First-principles data

Q: What does r2SCAN50 give for substitutional Li on the Nb site (Li(Nb)) in B-Nb2O5 (substituted fraction x = 1/8) (remark: doubtful)?
A: The calculated largest Eg near the Fermi energy is 5.899 eV.
In experiments on undoped Nb2O5 (phase not stated), the band gap is 3.4 eV (approximate).

Task: estimate the DFT (PBEsol) result for RhAuCuZn (space group F-43m).
Answer: lowest q = 0 optical phonon frequency ν_opt (minus sign if imaginary) 139.2 cm-1

Task: estimate the r2SCAN+rVV10 result for the (11-20) F6KMnV surface (space group P312) (film thickness 8.2 Å).
Answer: EA 4.25 eV

Task: estimate the DFT-LDA result for neutral antisite Zr on the Pd sublattice (Zr(Pd)) in PdSbZr (space group Pnma) (relative to the pure elements, supercell of 24 atoms) (remark: doubtful: it includes the strain energy of another functional's geometry).
Answer: ΔEf 0.92 eV